First-principles data

Cs₈Lu₃Al₅O₁₆ (space group P2₁, No. 4) by r²SCAN -> magnetic moment 0.00 μB per atom
NaB₂H₇ (space group P2₁2₁2, No. 18) by r²SCAN -> calculated band gap 6.70 eV